Calculated properties

Formula	Symmetry	Case	Theory	Remark	Result
Rh(111) (clean surface)	-	Cl atom (bonded to 3 Rh of the surface) of reacted SiHCl3 (split into Cl2Si (on Rh), H (on Rh) and Cl (on Rh)), coverage 1.01 per nm²	PBEsol ΔSCF on r2SCAN+rVV10 geometries	not checked against measurements; other products may be lower	core-level Cl 2p3/2 binding-energy shift (relative to Cl bonded to Si in gaseous SiHCl3, after adding the adsorbate-free surface's work function) -2.57 eV
a Ga vacancy near the interface of pseudomorphic Al0.25Ga0.75N on GaN(0001)	-	1.6 Å into the GaN from interface 2, the N face, (000-1), of GaN against Al0.25Ga0.75N, at a site bonded to 4 N	HISS	one site in one model; the same calculation in HSE06 missed its lab check	effective correlation energy U (charge -1) 0.70 eV; effective correlation energy U (charge -2) 0.43 eV
α-cristobalite SiO2(101) with 4.9 single silanols per nm²	-	reaction O-VCl3* + H2O + H2O → O-VCl2(OH)* + HCl + H2O (co-reactant's ligand exchange; following O-H* + VCl4 → O-VCl3* + HCl; the grafted V is bonded to one O and one OH of the surface), 1.63 nm² cell	RPBE//r2SCAN+rVV10	not checked against measurements	co-adsorption energy of both molecules before reaction (negative if bound) -0.92 eV; reaction energy (from the separated reactants to the separated products) -0.05 eV; reaction energy (from the separated reactants to the adsorbed products, before desorption) -0.15 eV; desorption energy of both gaseous products 0.10 eV
wurtzite AlN	P6_3mc, #186	boron-oxygen pair (B_Al–O_N), charge 0, spin 1/2, about Cs symmetry, nucleus: Al with 4 N at 1.87 to 1.92 Å, 3.09 Å from the atom with the most spin, mean of 2 alike	HSE06	the isotropic part lacks core polarization	isotropic ²⁷Al hyperfine coupling a 15.0 MHz; axial ²⁷Al hyperfine coupling b (A∥ = a + 2b) 1.17 MHz
Ta(110) (clean surface)	-	O atom (in CO; bonded to C, and to 3 Ta of the surface) of reacted CO2 (split into CO (on Ta) and O (on Ta)), coverage 0.81 per nm²	RPBE ΔSCF on r2SCAN+rVV10 geometries	other products may be lower	core-level O 1s binding energy (from the Fermi level, calibrated to one measured line) 532.35 eV
alpha-Al2O3	R-3c	Tc on Al's site, net spin 2 μB at charge +2 and 3 μB at charge +1	DD-r2SCAN	such values missed their lab check	vertical emission energy if radiative (electron capture at charge +2) 7.21 eV; vertical photoionization energy (electron release from charge +1) 9.66 eV; vertical emission energy if radiative (hole capture at charge +1) 0.49 eV; vertical photoionization energy (hole release from charge +2) 2.94 eV
ordered Hf0.5Zr0.5O2	Pc, #7	carbon-magnesium pair (C_O–Mg_Hf), polar orthorhombic phase, Hf and Zr in alternate (001) planes, charge -1, spin 1/2, on the O site with 2 Hf and 1 Zr at a mean 2.11 Å, about C1 symmetry, nucleus: O with 2 Hf at 2.06 to 2.38 Å and 2 Zr at 2.14 to 2.18 Å, 2.51 Å from the atom with the most spin	HSE06	-	principal ¹⁷O hyperfine value (smallest in size) -22.5 MHz; principal ¹⁷O hyperfine value (middle in size) -22.8 MHz; principal ¹⁷O hyperfine value (largest in size) -39.6 MHz; core-polarization part of the isotropic ¹⁷O hyperfine coupling 3.97 MHz
Zr2Al2O7 with an amorphous structure	-	reaction Al-O + HCl → Al-Cl + H-O of one molecule with one Al-O bond, at one 1.83 Å bond picked for a low product, with the attacked Al bonded to 5 O, and the leaving O to 2 Al and 1 Zr at angles of 111° and 127° to the bond, in the product	r2SCAN+rVV10	a learned potential made the glass; other bonds change too; the molecule splits at another bond first; the attacked bond doesn't fully break	distance from the attacked Al to the leaving O 1.95 Å; distance from the attacked Al to the molecule's Cl 2.55 Å; distance from the molecule's Cl to the transferred H 2.35 Å; distance from the leaving O to the transferred H 1.01 Å
zinc-blende AlP	F-43m	La on Al's site, neutral, 1e20 defects/cm³	r2SCAN + T-matrix and Boltzmann transport	this method missed its lab check	mean phonon-defect scattering rate (1 THz) 14 ns⁻¹; mean phonon-defect scattering rate (1.5 THz) 160 ns⁻¹; mean phonon-defect scattering rate (2 THz) 38 ns⁻¹; mean phonon-defect scattering rate (3 THz) 73 ns⁻¹; mean phonon-defect scattering rate (4 THz) 100 ns⁻¹; mean phonon-defect scattering rate (6 THz) 89 ns⁻¹
bulk diffusion of F in Ru	-	-	RPBE	the same calculation in r2SCAN missed its lab check	energy of the substitutional F above the most stable state of F there 0.00 eV; energy of the interstitial F above the most stable state of F there 1.50 eV
NbB2	P6/mmm, #191	vanadium atom occupying a niobium lattice site	RPBE on r2SCAN geometries	not checked against measurements	solution energy (against bulk V and bulk Nb) 0.21 eV
bare GaN(10-10)	-	ordered monolayer of the sulfonic acid C12H26O3S (R-SO3H → RSO3* + H*, R = dodecyl, H* on a surface anion), 3.04 molecules per nm², 1 per cell	rev-vdW-DF2	not checked against measurements	reaction energy per molecule (from the uncoated surface and the gas, negative if favourable) -4.70 eV; reaction energy per area (from the uncoated surface and the gas, negative if favourable) -14.3 eV/nm²
low-density amorphous InGaZnO4 (4.75 g/cm³)	-	hydroxyl's O at interstitial H (charge +1)	r2SCAN with a full core hole	such values missed their lab check; a learned potential made the glass; some sites aren't minima in HSE06; some sites include a lasting rearrangement of the glass	shift of the onset of the O K-edge absorption (relative to the same atom without the defect, mean over 33 sites) 1.94 eV; shift of the onset of the O K-edge absorption (relative to the same atom without the defect, lowest of 33 sites) 1.10 eV; shift of the onset of the O K-edge absorption (relative to the same atom without the defect, highest of 33 sites) 2.60 eV; scatter (1σ) of the shift of the onset of the O K-edge absorption (over 33 sites) 0.42 eV; shift of the onset of the O K-edge absorption (relative to the same atom without the defect, mean over the 4 sites where it's bonded to 1 Ga and 1 Zn) 1.65 eV; shift of the onset of the O K-edge absorption (relative to the same atom without the defect, mean over the 4 sites where it's bonded to 2 In) 1.85 eV
substitutional F on the O site in amorphous Ga-Zn-O (Ga:Zn = 1:2)	-	mean over sites	DD-PBE0 + transition-state theory with r2SCAN prefactors	a learned potential made the glass; not checked against measurements; a lower hop is often missed; one hop doesn't show how mobile it is	log10 of the lowest-barrier hop's rate per second (charge +1, F moves to another place, at 100 °C) -10.5; log10 of the lowest-barrier hop's rate per second (charge +1, F moves to another place, at 250 °C) -3.7; log10 of the lowest-barrier hop's rate per second (charge +1, F moves to another place, at 400 °C) 0.1
hydroxyl-terminated monoclinic HfO2(-111) with 2.3 terminal and 2.3 bridged OH per nm²	-	band of the O-H stretch of hydrogen-bonded OH bonded to two Hf (the lower in wavenumber of 2 such; one mode per cell) at the reacting site after the step O-H* + Si(nPr)Cl3 → O-Si(nPr)Cl2* + HCl, 1.3 nm² cell	r2SCAN+rVV10	not checked against measurements; the product may have lower forms	infrared intensity (per cell, field normal to the surface) 18 km/mol
CH3CH(CH3)CH3* → CH3CH(CH2)CH3* + H* on Al/Cu-terminated θ-CuAl2(101)	-	-	rev-vdW-DF2	not checked against measurements	reaction energy (each species adsorbed separately) 0.22 eV
Si28B24N54C8H10 model of amorphous SiBCN with 8 at.% hydrogen	-	one Xe atom, at one cell's bottleneck, in a ring of 8 Si, 3 B and 11 N atoms, centred 1.71 Å from the nearest atom of the undisturbed glass, closest contact Xe to H 2.51 Å, at the transition state	r2SCAN+rVV10	the glass is a bond-switching model	harmonic wavenumber of the guest with the glass held still (highest mode) 180 cm-1; harmonic wavenumber of the guest with the glass held still (2nd highest mode) 90 cm-1
bixbyite In2O3	Ia-3	Zr on In's site next to interstitial O, charge -1, C1 symmetry, local vibrational mode: the 3rd highest of 5, mostly of atoms other than the defect's O	RPBE at r2SCAN's lattice	its lab check passed, but had no case like this; may lie within the host's longitudinal optical band	harmonic wavenumber (80-site cell, one k-point) 673 cm-1
tantalum-doped 2H-MoTe2 (P63/mmc) at a doping level of 5.4×10²⁰ atoms/cm³ (4.17% Mo-site substitution)	-	bulk layered crystal, periodic array of neutral dopants, at the undoped r2SCAN+rVV10 lattice, no spin-orbit coupling	LAK on r2SCAN+rVV10 geometries	the same calculation in HSE06 missed its lab check	computed change in the band gap on doping (between the host-like band edges) -0.018 eV
gaseous SeO(OH)2	-	name: dihydroxooxoselenium	binary-encounter-Bethe (BEB) theory on G0W0 levels//ωB97X-D3(BJ)	not checked against measurements	total electron-impact ionization cross section at 12 eV 0.0925 Å²; total electron-impact ionization cross section at 15 eV 0.764 Å²; total electron-impact ionization cross section at 20 eV 2.45 Å²; total electron-impact ionization cross section at 30 eV 5.19 Å²; total electron-impact ionization cross section at 50 eV 7.87 Å²; total electron-impact ionization cross section at 70 eV 8.74 Å²
β-Si3N4(0001) surface with 6.0 NH2 and 6.0 NH groups per nm²	-	etch step (*N)SiF3 + HF(g) + HF(g) → *NH + HF(g) + SiF4(g) (HF breaking the last Si-N back bond, with a second HF as the proton's relay; once the site has reacted with 2 HF; the site also has a dative bond), 1.50 nm² cell	RPBE//r2SCAN+rVV10	not checked against measurements; the reference surface relaxed to a lower form	reaction energy (from the separated reactants to the separated products) -1.24 eV; reaction energy (from the separated reactants to the adsorbed products, before desorption) -1.46 eV; desorption energy of both gaseous products 0.21 eV
gaseous RhCl(CO)2	-	10 Pa in 100 Pa of N2	unimolecular rate theory on ωB97M-V//PBE0-D3(BJ)	this method missed its lab check on main-group rates; faster routes may be missing	log10 of an upper bound on the total one-step unimolecular decomposition rate in s⁻¹ (100 °C) -9.1; log10 of an upper bound on the total one-step unimolecular decomposition rate in s⁻¹ (200 °C) -3.2; log10 of an upper bound on the total one-step unimolecular decomposition rate in s⁻¹ (300 °C) 0.6; log10 of an upper bound on the total one-step unimolecular decomposition rate in s⁻¹ (400 °C) 3.3
rock-salt PbSe	Fm-3m	Br on Se's site	HSE06 + a hydrogenic model with r2SCAN's band mass	spin-orbit coupling matters here, and is left out; this method missed its lab check	transition level above valence band (+1/0) 0.72 eV; transition level below conduction band (+1/0) 0.00 eV
cation-codoped polar orthorhombic Hf0.5Zr0.5O2 containing Al (6.25% of cation sites) and P (6.25% of cation sites)	-	stress-free, one quasi-random Hf14Zr14Al2P2O64 cell	r2SCAN+rVV10	-	mean Bader charge of Al 2.58 e; mean Bader charge of Hf 2.73 e; mean Bader charge of Zr 2.69 e; mean Bader charge of P 3.85 e; mean Bader charge of O -1.39 e